Simulation summary

Q: What does r2SCAN give for rhombohedral CdGa4Sb4Te in R3m, #160?
A: The net magnetic moment μ is 0.00 Bohr magnetons per atom.

Task: estimate the r2SCAN result for monoclinic Bi8MnAl7(BO3)16 in C2, #5 (remark: the magnetic order is undecided).
Answer: net magnetic moment μ 0.05 Bohr magnetons per atom